* matlockite-type SrFCl, under biaxial strain of -1.2% in the (001) plane: PBEsol lattice constant a 4.043 Å, lattice constant c 7.008 Å, density 4.120 g/cm³, mean distance to the nearest neighbour 2.666 Å, shortest distance from F to its first shell of neighbours 2.469 Å, longest distance from F to its first shell of neighbours 2.469 Å [experimental value: unstrained SrFCl (PbFCl type, P4/nmm): a = 4.126 Å]